Computed values

According to GFN1-xTB (tight binding), Ga7PAs6 in R3, #146 has a bulk modulus K of 57 GPa.

At the PET-OMat-S (machine-learned potential) level, Al3Zn5 in F222, #22 shows a bulk modulus K of 63 GPa.

According to DFT-PBEsol, MoLa2O6 in P-31m, #162 has a bulk modulus K of 160 GPa.

At the PW91 level, zinc-blende SiGe in F-43m, #216 shows a bulk modulus K of 74 GPa.